| formula | symmetry | method | result |
|---|---|---|---|
| Tl2MnSiS4 | P-1 | r2SCAN+rVV10 shifted to the HSE06 gap | refractive index at long wavelengths 2.44; electronic permittivity 5.97; refractive index at 589 nm 2.61; birefringence at long wavelengths 0.070; birefringence at 589 nm 0.086; Abbe number 11 |
| triclinic K2OsO6H6 | P-1 | r2SCAN shifted to the HSE06 gap | refractive index at long wavelengths 1.74; electronic permittivity 3.04; refractive index at 589 nm 1.79; birefringence at long wavelengths 0.051; birefringence at 589 nm 0.075; onset of direct absorption at 1 per μm 2.44 eV |
| trigonal PtBaIO6 | P312 | r2SCAN shifted to the HSE06 gap | refractive index at long wavelengths 2.32; electronic permittivity 5.40; refractive index at 589 nm 2.13; birefringence at long wavelengths 0.142; birefringence at 589 nm 0.398; onset of direct absorption at 1 per μm 1.36 eV |
| tetragonal TiBa2O3F | P4/nmm | r2SCAN+U shifted to the HSE06 gap | refractive index at long wavelengths 1.98; electronic permittivity 3.93; refractive index at 589 nm 2.13; birefringence at long wavelengths 0.010; birefringence at 589 nm 0.101; onset of direct absorption at 1 per μm 2.16 eV |
| triclinic CoCO5 | P1 | r2SCAN+U+rVV10 shifted to the HSE06 gap | refractive index at long wavelengths 1.71; electronic permittivity 2.95; refractive index at 589 nm 1.77; birefringence at long wavelengths 0.302; birefringence at 589 nm 0.348; Abbe number 13 |
| monoclinic PuCe2Li3S6 | C2/m | r2SCAN shifted to the HSE06 gap | refractive index at long wavelengths 2.22; electronic permittivity 4.92; refractive index at 589 nm 2.32; birefringence at long wavelengths 0.162; birefringence at 589 nm 0.221; onset of direct absorption at 1 per μm 2.56 eV |
| monoclinic Np2CeK3Se6 | C2/m | r2SCAN+rVV10 shifted to the HSE06 gap | refractive index at long wavelengths 2.30; electronic permittivity 5.29; refractive index at 589 nm 2.63; birefringence at long wavelengths 0.301; birefringence at 589 nm 0.748; onset of direct absorption at 1 per μm 2.16 eV |
| tetragonal BiNa2F6 | P42/mnm | r2SCAN shifted to the HSE06 gap | refractive index at long wavelengths 1.63; electronic permittivity 2.67; refractive index at 589 nm 1.41; birefringence at long wavelengths 0.044; birefringence at 589 nm 0.199; onset of direct absorption at 1 per μm 1.47 eV |
| monoclinic Ca6ON2F3 | C2/m | r2SCAN shifted to the HSE06 gap | refractive index at long wavelengths 2.14; electronic permittivity 4.60; refractive index at 589 nm 1.97; birefringence at long wavelengths 0.197; birefringence at 589 nm 0.632; onset of direct absorption at 1 per μm 1.56 eV |
| Tl2VCl6 | I4/mmm | r2SCAN+U+rVV10 shifted to the HSE06 gap | refractive index at long wavelengths 2.22; electronic permittivity 4.95; refractive index at 589 nm 2.44; birefringence at long wavelengths 0.050; birefringence at 589 nm 0.225; onset of direct absorption at 1 per μm 1.90 eV |
| triclinic HgICl2 | P-1 | r2SCAN+rVV10 shifted to the HSE06 gap | refractive index at long wavelengths 3.36; refractive index at 589 nm 1.32 |
| Fe(O2)F2 | P-1 | r2SCAN+U+rVV10 shifted to the HSE06 gap | refractive index at long wavelengths 1.51; electronic permittivity 2.30; refractive index at 589 nm 1.54; birefringence at long wavelengths 0.181; birefringence at 589 nm 0.217; Abbe number 15 |
| monoclinic TlCsSe4 | Cm | r2SCAN shifted to the HSE06 gap+SOC | refractive index at long wavelengths 5.11 |